Computed values

tetragonal Pt<sub>3</sub>W [P4/mmm, no. 123] by PET-OMAD-S (machine-learned potential) => enthalpy of formation -0.24 eV/atom
orthorhombic Co<sub>2</sub>PtFe<sub>3</sub> [Cmmm, no. 65] by PET-OMat-S (machine-learned potential) => enthalpy of formation -0.05 eV/atom
tetragonal WHf<sub>2</sub> [I4/mmm, no. 139] by DFT-r2SCAN => enthalpy of formation 0.15 eV/atom
hexagonal Al<sub>2</sub>CuPt [P-6m2, no. 187] by DFT-HSE06 => enthalpy of formation -0.53 eV/atom